DFT results

r²SCAN+rVV10 run on Er6MnTe2 (P-62m) finished: Te 5p PDOS per atom integrated over occupied states = 4.4, occupied Te 5p band center relative to the Fermi level = -4.63 eV
r²SCAN+rVV10 run on Bi1 Br1 O2 Ra1 (Cmcm) finished: atomic volume = 24.0 Å3/atom
r²SCAN+U+rVV10 run on ZnFe₂(SO₄)₄·14H₂O (P1̄) finished: average Bader volume per Zn atom = 8.7 Å³, average Bader volume per Fe atom = 7.5 Å³, average Bader volume per H atom = 1.7 Å³, average Bader volume per S atom = 3.5 Å³, average Bader volume per O atom = 16.5 Å³
r²SCAN+rVV10 run on C₁₀H₂₆IKN₂O₆ (P1̄) finished: calculated minimum direct band gap with spin-orbit coupling = 4.86 eV